First-principles data

Task: estimate the r²SCAN result for monoclinic LaY7O12 (space group C2/c, monoclinic) (at 600 K).
Answer: lattice thermal conductivity κL in the a direction 4.1 W m-1 K-1, κph ∥ b 4.1 W m-1 K-1 and lattice part of the thermal conductivity along c 4.1 W m-1 K-1

Task: estimate the r²SCAN result for L12 PdCu3 (space group Pm-3m, cubic) (at 600 K) (remark: metallic, and in good metals electrons carry most of the heat; by r2SCAN, their part is 270 W/(m K) at 300 K; the lattice part leaves out scattering by electrons, so may be too high).
Answer: phonon thermal conductivity 3.2 W m-1 K-1, phonon thermal conductivity of the isotopically pure crystal 3.2 W m-1 K-1, phonon thermal conductivity for a grain size of 100 nm 2.8 W m-1 K-1, lattice component of thermal diffusivity 0.96 mm²/s, volumetric heat capacity at constant volume 3.30 MJ/(m³ K) and Cv-weighted anharmonic phonon linewidth as % of frequency 4.6

Q: What does r2SCAN+rVV10 give for monoclinic AgCd2InS4 (space group Cm, monoclinic) (at 300 K)?
A: The lattice thermal conductivity κL in the a direction is 0.91 W m-1 K-1, the κph ∥ b is 1.5 W m-1 K-1 and the lattice part of the thermal conductivity along c is 0.93 W m-1 K-1.

Q: What does r²SCAN give for weberite-type Ho3TaO7 (at 300 K)?
A: The phonon thermal conductivity is 2.6 W m-1 K-1, the phonon thermal conductivity of the isotopically pure crystal is 2.6 W m-1 K-1, the phonon thermal conductivity for a grain size of 100 nm is 2.0 W m-1 K-1, the lattice component of thermal diffusivity is 1.0 mm²/s, the volumetric heat capacity at constant volume is 2.51 MJ/(m³ K) and the Cv-weighted anharmonic phonon linewidth as % of frequency is 3.7.

Task: estimate the r²SCAN result for CaZnAsF (space group P4/nmm) (at 300 K).
Answer: lattice thermal conductivity κL in the a direction 4.4 W m-1 K-1, κph ∥ b 4.4 W m-1 K-1 and lattice part of the thermal conductivity along c 2.2 W m-1 K-1

Task: estimate the r2SCAN+U result for trigonal CoPtRuO6 (space group P-31c, trigonal) (at 300 K) (remark: metallic, and in good metals electrons carry most of the heat; the lattice part leaves out scattering by electrons, so may be too high).
Answer: phonon thermal conductivity 8.9 W m-1 K-1, phonon thermal conductivity of the isotopically pure crystal 8.9 W m-1 K-1, phonon thermal conductivity for a grain size of 100 nm 6.1 W m-1 K-1, lattice component of thermal diffusivity 3.0 mm²/s, volumetric heat capacity at constant volume 2.92 MJ/(m³ K) and Cv-weighted anharmonic phonon linewidth as % of frequency 1.0

Q: What does r²SCAN give for orthorhombic LaMn2SiN (space group Cmcm, orthorhombic) (at 300 K)?
A: The phonon thermal conductivity is 10 W m-1 K-1, the phonon thermal conductivity of the isotopically pure crystal is 10 W m-1 K-1, the phonon thermal conductivity for a grain size of 100 nm is 5.9 W m-1 K-1, the lattice component of thermal diffusivity is 4.6 mm²/s, the volumetric heat capacity at constant volume is 2.26 MJ/(m³ K) and the Cv-weighted anharmonic phonon linewidth as % of frequency is 0.83.

Task: estimate the r²SCAN result for tetragonal Zr2ON2 (space group I4/mmm, tetragonal) (at 300 K).
Answer: phonon thermal conductivity 23 W m-1 K-1, phonon thermal conductivity of the isotopically pure crystal 23 W m-1 K-1, phonon thermal conductivity for a grain size of 100 nm 11 W m-1 K-1, lattice component of thermal diffusivity 13 mm²/s, volumetric heat capacity at constant volume 1.74 MJ/(m³ K) and Cv-weighted anharmonic phonon linewidth as % of frequency 1.9